DFT results

Ca2AgNi2V2O8(AsO4) (I4_1/acd) by r2SCAN+U (remark: without scattering by spins) -> lattice thermal conductivity along the a axis at 300 K from the Boltzmann transport equation with r2SCAN+U 2.88 W m-1 K-1, b-axis κL at 300 K from the phonon BTE with r2SCAN+U 2.88 W m-1 K-1, r²SCAN+U Boltzmann transport lattice thermal conductivity κ_lat along [001] at 300 K 2.95 W m-1 K-1, phonon thermal conductivity κph in the direction where it is highest, from the Boltzmann equation with r2SCAN+U at 300 K 2.95 W m-1 K-1, average κL at 300 K without isotope scattering (r2SCAN+U, phonon BTE) 2.91 W m-1 K-1
Sr3CaMn2O8 (P4mm) by r2SCAN+U (remark: without scattering by spins) -> lattice thermal conductivity along the a axis at 300 K from the Boltzmann transport equation with r2SCAN+U 5.25 W m-1 K-1, b-axis κL at 300 K from the phonon BTE with r2SCAN+U 5.25 W m-1 K-1, r²SCAN+U Boltzmann transport lattice thermal conductivity κ_lat along [001] at 300 K 2.68 W m-1 K-1, phonon thermal conductivity κph in the direction where it is highest, from the Boltzmann equation with r2SCAN+U at 300 K 5.25 W m-1 K-1, average κL at 300 K without isotope scattering (r2SCAN+U, phonon BTE) 4.40 W m-1 K-1
Ca2Fe3Sb(PO4)6 (R3) by r2SCAN+U (remark: without scattering by spins) -> lattice thermal conductivity along the a axis at 300 K from the Boltzmann transport equation with r2SCAN+U 1.47 W m-1 K-1, b-axis κL at 300 K from the phonon BTE with r2SCAN+U 1.47 W m-1 K-1, r²SCAN+U Boltzmann transport lattice thermal conductivity κ_lat along [001] at 300 K 1.17 W m-1 K-1, phonon thermal conductivity κph in the direction where it is highest, from the Boltzmann equation with r2SCAN+U at 300 K 1.47 W m-1 K-1, average κL at 300 K without isotope scattering (r2SCAN+U, phonon BTE) 1.37 W m-1 K-1
CuBe2CoO4 (I-4) by r2SCAN+U (remark: without scattering by spins) -> lattice thermal conductivity along the a axis at 300 K from the Boltzmann transport equation with r2SCAN+U 12.67 W m-1 K-1, b-axis κL at 300 K from the phonon BTE with r2SCAN+U 12.67 W m-1 K-1, r²SCAN+U Boltzmann transport lattice thermal conductivity κ_lat along [001] at 300 K 11.60 W m-1 K-1, phonon thermal conductivity κph in the direction where it is highest, from the Boltzmann equation with r2SCAN+U at 300 K 12.67 W m-1 K-1, average κL at 300 K without isotope scattering (r2SCAN+U, phonon BTE) 12.39 W m-1 K-1